Calculated properties

Formula; Space group; System; Theory; Remark; Result
alpha-Ga4GeO8; -; point defect H(i); DD-RSH-CAM; -; "(+/-) level relative to the valence band maximum 5.30 eV; (+/-) level's depth below the conduction band minimum 0.65 eV"
Mo0.75V2.25Ge; Pm-3n; random alloy; DFT (r2SCAN); -; volume per atom 13.7 A^3/atom
Tm2Al3Si2; No. 12; (11-2)-oriented surface, terminated by Si over Tm2Al3; DFT (r2SCAN); -; outward displacement of the outermost Si atoms relative to the slab centre 0.08 angstrom
romarchite (tin monoxide); -; -; r2SCAN+rVV10 with HSE06 band edges; -; "p-type limit of EF − EV -0.62 eV; n-type doping limit below the CBM -0.64 eV"
TiCr3Al2C2; P3m1; (10-11) surface, ending in Al over Cr and C and, on the other side, ending in Ti over C; DFT (r2SCAN); -; "average surface energy 2.08 J m-2; average of the principal surface stresses (mean of both faces, tension positive) 1.3 N/m"
Sc4In2O9; P-3c1; interstitial H, in the growth that favours it most; r2SCAN with HSE06 band edges; -; ΔHf (EF = E_VBM + Eg/2) 0.86 eV
Pd3PtS4; No. 84; (121)-oriented surface, terminated by S over S and Pt, from the bulk band edges; DFT (r2SCAN); -; EA 5.53 eV
In3AlP4; P-43m; self-trapped hole; DFT (r2SCAN); no self-trapped carrier was found; trapping energy E_trap 0.00 eV
Cd2SnSiP4; I-4; Si on Sn's site, in the growth that favours it most; r2SCAN with HSE06 band edges; -; ΔHf (EF = E_VBM + Eg/2) 0.18 eV
Mn2Ga5; No. 127; point defect V(Mn)^{0}, Mn-rich limit; DFT (r2SCAN); -; defect formation energy 0.92 eV
DyPdIn; P-62m; (10-10) surface, ending in half a plane of DyPdIn over In; DFT (r2SCAN); -; surface energy γ 1.32 J m-2
Y3InO6; No. 148; point defect V(Y); hybrid DFT (HSE06); -; "(2+/+) level relative to the valence band maximum 0.85 eV; (2+/+) level's depth below the conduction band minimum 4.35 eV; (+/0) level relative to the valence band maximum 1.21 eV; donor ionization energy (+/0) 3.99 eV; (2-/3-) level relative to the valence band maximum 1.86 eV; (2-/3-) level's depth below the conduction band minimum 3.34 eV"
ordered Sr0.25Ca0.75Te; No. 65; point defect V(Sr); r2SCAN+rVV10 with HSE06 band edges; -; "(-/2-) level relative to the valence band maximum 0.57 eV; (-/2-) level's depth below the conduction band minimum 1.74 eV"
ordered Mg0.25Zn0.75Se; No. 121; Mg_Zn + Zn_Mg antisite pair, charge: 0; DFT (r2SCAN); -; energy required to interchange two atoms on nearby lattice sites -0.02 eV
ordered W0.5Mo0.5S2; No. 187; point defect Mo(W), growth conditions giving the lowest defect formation energy; r2SCAN+rVV10 with HSE06 band edges; -; formation energy at the VBM for charge state 0 -0.06 eV
α-quartz SiO2; P3221; As on Si's site next to Hf on Si's site; hybrid DFT (HSE06); shallow levels aren't counted; maximum stable charge 1 e